Simulation summary

| Crystal | Space group | System | Functional | Remark | Result |
|---|---|---|---|---|---|
| monoclinic In2Ag2Se3S | #5 | negative charge carriers (e⁻) | r2SCAN + SOC | The undoped crystal's own electrons and holes change the coefficient by 10 μV/K or more up to 10¹⁸ per cm³ at 900 K, and the second set's often at heavier doping and lower temperature too. Those values hang on the gap, and on giving electrons and holes the same relaxation time. r2SCAN usually makes a gap too narrow. HSE06 gives these bands a gap of 1.15 eV | Seebeck coefficient (1e+18 cm⁻³ doping, 600 K) -300 μV/K; Seebeck coefficient (1e+19 cm⁻³ doping, 600 K) -132 μV/K; Seebeck coefficient (1e+20 cm⁻³ doping, 600 K) -45 μV/K |
| tetragonal ScLaO2S | #99 | mobile holes (h⁺) | HSE06 + SOC | - | Seebeck coefficient (1e+18 cm⁻³ doping, 600 K) 648 μV/K; Seebeck coefficient (1e+19 cm⁻³ doping, 600 K) 451 μV/K; Seebeck coefficient (1e+20 cm⁻³ doping, 600 K) 264 μV/K; Seebeck coefficient (1e+21 cm⁻³ doping, 600 K) 122 μV/K |